According to r²SCAN+rVV10, PdRb2I3Br (Amm2, no. 38) has a V/N of 41.6 Å3/atom.
According to r²SCAN, Ga4ZnIr3Ca2 (P-4m2, no. 115) has a perceptual lightness L* of 82, a CIE a* of 2, a CIELAB b* of 5 and a metric chroma C*_ab of 6.
At the r²SCAN level, ZnSc2S4 (Fd-3m) shows an n-type DOS effective mass of 0.31 m_e, a 300 K effective density of conduction-band states N_C of 4.4e+18 cm^-3, an energy separation between the two lowest conduction bands of 0.88 eV, a hole mass of 0.79 m_e, a valence-band density-of-states effective mass of 1.8 m_e and a hole effective density of states (Nv) at 300 K of 6.3e+19 cm^-3.
At the r²SCAN+rVV10 level, V3Te4 (P63/m, no. 176) shows a density of states at the Fermi energy including spin-orbit interaction of 0.41 per eV per atom.
At the r²SCAN level, NiLa4S7 (C2/m, no. 12) shows a μ_0M of 0.020 T and a degree of spin polarisation at the Fermi energy of -56 %.
According to r²SCAN, RhFe4 (I4/mmm, no. 139) has an average net Bader charge per Fe atom of 0.18 e and an average net Bader charge per Rh atom of -0.70 e.
At the r²SCAN level, MgCa8 (I4/mmm, no. 139) shows a second-order elastic constant C11 of 37.4 GPa, a second-order elastic constant C12 of 2.2 GPa, a second-order elastic constant C13 of 16.8 GPa, a second-order elastic constant C33 of 22.8 GPa, a second-order elastic constant C44 of 19.4 GPa and a second-order elastic constant C66 of 4.4 GPa.
According to r²SCAN+U, Fe3Ba2HP6O22 (P-1, no. 2) has an enthalpy of formation of -2.50 eV per atom.
According to r²SCAN, Al3CuY4 (P4/mmm, no. 123) has a shortest Y–Cu distance of 3.00 Å and a shortest Y–Al distance of 3.12 Å.
According to r²SCAN, CoAuZn2 (P4/mmm) has a shortest Co–Zn distance of 2.51 Å and a shortest Au–Zn distance of 2.73 Å.
At the r²SCAN+rVV10 level, Pd3AgTe6 (R3, no. 146) shows an interband ε_2 at 0.5 eV of 118, an interband ε_2 at 0.75 eV of 63, an interband ε_2 at 1 eV of 42, an interband ε_2 at 1.25 eV of 35, an interband ε_2 at 1.5 eV of 27 and an interband ε_2 at 2 eV of 22.
At the r²SCAN+rVV10 level, Nb3I7Cl (P3m1) shows a shortest Nb–Cl distance of 2.46 Å and a shortest Nb–I distance of 2.75 Å.